First-principles data

transition-state theory on RPBE//r2SCAN+rVV10 predicts that the reaction O-Hf(C5H5)(NMe2)2* + O3 → O-Hf(NMe2)2(C5H5O3)* (oxidant's insertion; following O-H* + HfCp(NMe2)3 → O-Hf(C5H5)(NMe2)2* + HNMe2; the grafted Hf is bonded to one O of the surface) on OH-terminated α-cristobalite SiO2(101), 4.9 single SiOH/nm² (1.63 nm² cell) (remark: not checked against measurements; a lower path may exist; a spin crossing wasn't calculated; an electron probably moves on adsorption; its electronic state is in doubt; one determinant describes ozone poorly; the surface has already gained unpaired spins) has a common logarithm of the rate constant in s⁻¹ for the adsorbed reactant to cross the barrier at 100 °C of 2.3, a common logarithm of the rate constant in s⁻¹ for the adsorbed reactant to cross the barrier at 200 °C of 4.2, a common logarithm of the rate constant in s⁻¹ for the adsorbed reactant to cross the barrier at 300 °C of 5.5 and a common logarithm of the rate constant in s⁻¹ for the adsorbed reactant to cross the barrier at 400 °C of 6.4. transition-state theory on HSE06-D3(BJ)//r2SCAN+rVV10 gives the reaction Si2H6(g) → Si2H5* + H* (dissociative adsorption) at the two atoms of one dimer (bare Ge and bare Ge) on bare Si0.5Ge0.5(001)-2×1 surface, epitaxially strained to silicon (−2.0%) (2.36 nm² cell) (remark: r2SCAN+rVV10 missed its lab check on barriers; one random arrangement of the alloy) a common logarithm of the rate constant in s⁻¹ for the adsorbed reactant to cross the barrier at 800 °C of 8.9 and a common logarithm of the rate constant in s⁻¹ for the adsorbed reactant to cross the barrier at 1000 °C of 9.3.